compound & space group & theory & remark & result \\
\hline
lanthanum yttrium antimonide (La$_2$YSb$_3$) & Immm & r2SCAN+rVV10 & - & mean Bader basin volume (La) 24.0 Å³; mean Bader basin volume (Y) 17.7 Å³; mean Bader basin volume (Sb) 44.2 Å³ \\
tetragonal SmFe4Al8 & #139 & DFT-r2SCAN & 4f moments left out & log moment slope with log volume 1.62; hydrostatic bulk modulus 115 GPa \\
K2MgHF3 & Immm & DFT-r2SCAN & - & nearest neighbours (Mg–H) 1.95 Å; nearest neighbours (Mg–F) 1.99 Å; nearest neighbours (K–F) 2.64 Å \\
MnF3 & C2/c & r2SCAN+U & - & nearest neighbours (Mn–F) 1.83 Å \\
Pd$_4$CuZn$_8$ intermetallic & Pmm2 & DFT-r2SCAN & - & resistivity times mean free path along worst axis 17.5 ×10⁻¹⁶ Ω m² \\
MgBr$_2$·H$_2$O & Pnma & r2SCAN+rVV10 & - & hole mass (along b) 0.94 m_e; hole mass (along c) 8.6 m_e; hole mass (along a) 8.7 m_e \\
lithium palladium germanide (Li$_2$Pd$_3$Ge) & P$\bar{3}$m1 & DFT-r2SCAN & - & interband ε2 (3 eV) 8.6; interband ε2 (5 eV) 5.8 \\
Ca$_2$Ni$_3$Sn$_5$ intermetallic & Ibam & DFT-r2SCAN & - & calculated band gap with spin-orbit coupling 0.00 eV \\
monoclinic Rb2LiTiBr6 & #12 & r2SCAN+U+rVV10 & - & net moment 0.10 μB per atom \\
iron & Cmcm & DFT-r2SCAN & - & colour CIELAB (L*) 79; colour CIELAB (a*) -2; colour CIELAB (b*) 0.00; colour CIELAB (C*) 2 \\
rubidium thallium chloride (RbTl$_3$Cl$_4$) & Cmmm & r2SCAN+rVV10 shifted to the HSE06 gap & - & refractive index at 589 nm (along a) 2.01; refractive index at 589 nm (along b) 2.02; refractive index at 589 nm (along c) 2.01 \\
1T-PtS2 & P-3m1 & r2SCAN+rVV10 & - & elastic constant (C11) 212 GPa; elastic constant (C12) 64.2 GPa; elastic constant (C13) 27.5 GPa; elastic constant (C33) 24.3 GPa; elastic constant (C44) 25.4 GPa; elastic constant (C14) -15.5 GPa \\
CaRh$_6$Sb$_3$Si & P$\bar{6}$m2 & DFT-r2SCAN & - & wavelength (dip in reflectance) 560 nm; reflectance (dip in reflectance) 49 % \\
CaAu11Sn & C2/m & DFT-r2SCAN & - & nearest neighbours (Au–Au) 2.75 Å; nearest neighbours (Au–Sn) 2.78 Å; nearest neighbours (Ca–Au) 3.30 Å \\
double perovskite Ba$_2$O$_6$SbY & Fm$\bar{3}$m & DFT-r2SCAN & - & elastic constant (C11) 281 GPa; elastic constant (C12) 74.9 GPa; elastic constant (C44) 76.6 GPa \\
barium tantalum sulfide (BaTa$_4$S$_8$) & P$\bar{1}$ & DFT-HSE06 & - & calculated band gap with spin-orbit coupling 0.00 eV \\